Pt2Al3 (P-3m1, no. 164), free-standing [0001] nanowire (d = 0.44 nm), 5 atoms per repeat, as Al3Pt2, 300 K, current along the wire | PBEsol on rescaled r2SCAN geometries (remark: not checked against measurements) | ballistic Landauer conductance at μ − EF = -0.2 eV: 1.98 G₀ | ballistic Landauer conductance at μ − EF = -0.1 eV: 1.53 G₀ | ballistic Landauer conductance at μ − EF = +0.1 eV: 1.03 G₀ | ballistic Landauer conductance at μ − EF = +0.2 eV: 1.60 G₀
Ni2Al3 (P-3m1, no. 164), free-standing [2-1-10] nanowire (d = 0.46 nm), 5 atoms per repeat, as Al3Ni2, 300 K, current along the wire | RPBE on rescaled r2SCAN geometries (remark: not checked against measurements) | ballistic conductance Gb: 3.00 G₀ | Sharvin conductance per unit area: 1.33 ×10¹⁵ S/m² | ballistic conductance per unit area relative to bulk: 2.31 | electrical conductivity normalized to the bulk value for the same constant relaxation time: 2.64